Compound & Symmetry & Functional & Cell volume per atom [Å3/atom] \\
\hline
Li$_{2}$NNi & P6/mmm & DFT (r2SCAN) & 11 \\
Ga$_{2}$MnO$_{6}$Sr & Pnma & r2SCAN+U & 13 \\